## an isolated pair of neutral N atoms, lowest electronic state found, classical scattering by the repulsive part of the potential, by centre-of-mass energy
scalar-relativistic Hartree-Fock results
remark: not checked against measurements
momentum-transfer cross section (at 100 eV): 1.13 Å²
momentum-transfer cross section (at 300 eV): 0.637 Å²
momentum-transfer cross section (at 1000 eV): 0.236 Å²
momentum-transfer cross section (at 3000 eV): 0.0777 Å²

## Y-doped wurtzite Ga0.75Sc0.25N with Y on 4.17% of cation sites, stress-free, one quasi-random Ga34Sc12Y2N48 cell
HSE06 results
remark: the same calculation in r2SCAN+rVV10 missed its lab check
optical permittivity perpendicular to c: 5.37
optical permittivity along c: 5.48

## amorphous InGaZnO4 of low density (5.24 g/cm³), random atom, defect-free
HSE06 ΔSCF on r2SCAN geometries results
remark: not checked against measurements; a learned potential made the glass
core-level Zn 2p binding-energy shift (relative to its element's mean in the defect-free film, mean over 16 sites): 0.16 eV
core-level Zn 2p binding-energy shift (relative to its element's mean in the defect-free film, lowest of 16 sites): -0.49 eV
core-level Zn 2p binding-energy shift (relative to its element's mean in the defect-free film, highest of 16 sites): 0.85 eV
scatter (1σ) of the core-level Zn 2p binding-energy shift (over 16 sites): 0.38 eV

## adatom of O on the S face of free-standing Janus 2H-MoSSe monolayer
r2SCAN+rVV10 results
most stable charge with Fermi level in mid gap: 0.00 e

## one Ru atom on free-standing monolayer 1T-PtS2 with one S vacancy in the upper face
RPBE on r2SCAN+rVV10 geometries results
remark: not checked against measurements; from below, a trap on the path costs more to leave; assumes that the spin changes freely
barrier to pass through the sheet from where it lands (from above): 1.79 eV
barrier to pass through the sheet from where it lands (from below): 1.48 eV

## trigonal Nb2N (diniobium nitride) (P-31m), Si dissolved, rich limits set by the pure elements or spontaneous vacancies, ignoring other compounds
RPBE on r2SCAN geometries results
remark: not checked against measurements; a lower, disordered structure isn't counted; this route is in doubt
equilibrium activation energy of diffusion as an interstitial, from its most stable site (Nb-rich): 3.89 eV
equilibrium activation energy of diffusion as an interstitial, from its most stable site (N-rich): 4.07 eV

## amorphous Ga2O3, Ga atom (bonded to 5 O; 3.97 Å from the defect) at an O vacancy holding two H (charge 0; as two H on metals; the missing O was bonded to 4 Ga; nearest metals Ga at 1.8 Å, Ga at 2.1 Å, Ga at 2.2 Å, Ga at 2.3 Å and Ga at 3.2 Å)
r2SCAN results
remark: not checked against measurements; a learned potential made the glass; with the core hole its sign may differ
initial-state Ga 1s binding-energy shift (relative to its element's mean in the defect-free film): -0.07 eV
initial-state Ga 1s binding-energy shift (relative to the same atom without the defect): 0.14 eV

## single Rh adatom on the W(211) surface
transition-state theory on r2SCAN+rVV10 with PBEsol's prefactor results
remark: this method missed its lab check on barriers; the program warned about an electronic state; the slab's magnetism may be an artefact
rate per path of hopping in the easiest direction (25 °C): 1500 s⁻¹
rate per path of hopping in the easiest direction (100 °C): 100000 s⁻¹
rate per path of hopping in the easiest direction (250 °C): 1.2e+07 s⁻¹
rate per path of hopping in the easiest direction (400 °C): 1.8e+08 s⁻¹

## the gas-phase dissociative electron attachment e⁻ + MoCl5 → MoCl4 + Cl⁻
B2GP-PLYP-D3(BJ)//ωB97X-D3(BJ) results
remark: not checked against measurements
thermochemical threshold energy at 0 K: -1.49 eV

## dissociation of ZnCl2(OH2)⁺ into ZnCl2⁺ and H2O in the gas phase
ωB97M-V//ωB97X-D3(BJ) results
remark: not checked against measurements
dissociation energy at 0 K: 1.88 eV

## gas-phase electron-impact dissociative ionization e + BCl(OH2) → BCl⁺ + H2O + 2e
B2GP-PLYP-D3(BJ)//ωB97X-D3(BJ) results
remark: not checked against measurements
thermochemical threshold energy at 0 K: 9.85 eV

## h-BN-like bulk Al0.75Sc0.25N (layers kept flat) with 18.8% of the cations replaced by Be and 6.25% of the N atoms removed for charge compensation, stress-free, one quasi-random Al27Sc12Be9N45 cell
r2SCAN+rVV10 results
remark: not checked against measurements
energy relative to the wurtzite phase: 78.1 meV per formula unit

## 3R-MoS2 (R3m), B on Mo's site
r2SCAN+rVV10 results
remark: the spin is unsure
unpaired electrons (charge 0): 1
unpaired electrons (charge -2): 1
local moment on the B atom (charge 0, in its PAW sphere): 0.00 μB
local moment on the B atom (charge -2, in its PAW sphere): 0.01 μB

## β-ZrF4 (100) facet, ligand transfer F* + HCl → Cl* + HF, which hands Cl to a top Zr atom (originally bonded to 6 F), 1.54 nm² cell
r2SCAN+rVV10 results
Cl-Zr distance at the transition state (a bond that the reaction forms): 2.64 Å
H-F distance at the transition state (a bond that the reaction forms): 1.29 Å
H-Cl distance at the transition state (a bond that the reaction breaks): 1.45 Å
F-Zr distance at the transition state (a bond that the reaction breaks): 2.07 Å
lower bound on the transition state's imaginary frequency: 378 cm-1

## organosilicate glass (SiCOH) with CH3/Si = 1 (Si22C22O33H66 model), one Ne atom, at one cell's bottleneck, centred 1.56 Å from the nearest atom of the undisturbed glass, closest contact Ne to H 2.48 Å, at the transition state
r2SCAN+rVV10 results
remark: the glass is a bond-switching model
harmonic wavenumber of the guest with the glass held still (highest mode): 140 cm-1
harmonic wavenumber of the guest with the glass held still (2nd highest mode): 70 cm-1

## gas-phase reaction HfCpCl3 + Si(NH2)3 → HfCpCl2 + SiCl(NH2)3, second reactant: a molecular model of a K centre, which is a threefold Si with an unpaired electron; surface modeled: silicon nitride
PBE0-D3(BJ)//ωB97X-D3(BJ) results
remark: not checked against measurements; the saddle lies below the separated products; another of the model's groups binds in the highest saddle, which may lie too low; a far lower saddle may exist; strong spin-orbit coupling is left out
activation enthalpy at 298 K (from separated reactants, doublet path): -9.5 kJ/mol